Computed values

LaIrIn3 (Pnma) by r2SCAN meta-GGA -> V_zz at the Ir nucleus 3.77 ×10²¹ V/m², EFG asymmetry (Ir) 0.05
La-Ir-Al compound La2Ir2Al3 (C2/m, no. 12) by r2SCAN meta-GGA -> V_zz at the Ir nucleus 25.0 ×10²¹ V/m², EFG asymmetry (Ir) 0.40